Calculated properties

r²SCAN run on tetragonal ZrPd₁₂Bi₃ (space group P4/mmm) finished: optical dielectric constant (real part, 633 nm) = -0.90, ε″(633 nm) = 34
r²SCAN run on orthorhombic PdAs₂O₆ (space group Pmna) finished: per-atom electron population of the occupied Pd(4d) states = 8.5, palladium 4d band centre (filled states only, valence band top at zero) = -1.33 eV, per-atom electron population of the occupied As(4s) states = 0.6, arsenic 4s band centre (filled states only, valence band top at zero) = -10.18 eV, per-atom electron population of the occupied As(4p) states = 1.2, arsenic 4p band centre (filled states only, valence band top at zero) = -6.21 eV
r²SCAN run on B2 ScCu (space group Pm-3m) finished: 11 component of the elastic stiffness tensor in Voigt notation = 144 GPa, 12 component of the elastic stiffness tensor in Voigt notation = 72.3 GPa, 44 component of the elastic stiffness tensor in Voigt notation = 51.7 GPa
r²SCAN run on tetragonal Ru₂HfAl (space group P4/mmm) (remark: metallic, and in good metals electrons carry most of the heat) finished: bulk modulus divided by modulus of rigidity = 2.16, longitudinal speed of sound = 5.53 km s⁻¹, shear wave velocity = 2.96 km s⁻¹, average sound velocity = 3.30 km s⁻¹, Debye temperature = 398 K, amorphous limit of the lattice thermal conductivity = 1.0 W m⁻¹ K⁻¹
r2SCAN+U+rVV10 run on trigonal Cs₃AgCo₂Cl₈ (space group P3̄m1) finished: effective hole mass parallel to the ab plane = 2.4 m0
r2SCAN+rVV10 run on hexagonal Cs₆MoP₄ (space group P6₃mc) finished: average Cs Bader charge = 0.71 e, average Mo Bader charge = 1.01 e, average P Bader charge = -1.31 e
r²SCAN run on tetragonal Hf₅Ru₄In (space group P4/mmm) finished: density of states at the Fermi level with spin-orbit coupling = 0.33 per eV per atom
r2SCAN+rVV10 run on rhombohedral Bi₂CuPaS₆ (space group R3) finished: volume = 25.1 Å³/atom